DFT results

formula, system, method, remark, E_m(P_Rh–V_Rh) along [-101] [eV], E_m(P_Rh–V_Rh) along [1-21] [eV], barrier to phosphorus migration by an interstitial or interstitialcy mechanism along [-101] [eV], barrier to phosphorus migration by an interstitial or interstitialcy mechanism along [1-21] [eV]
P diffusion along the Rh(111)/Si-terminated 3C-SiC(111) coincidence interface, "commensurate 4:3 interface supercell, rotated 30°, SiC strained 0.7%/0.7%", RPBE, the same calculation in r2SCAN missed its lab check; an idealized interface, 0.69, 0.69, 1.29, 1.29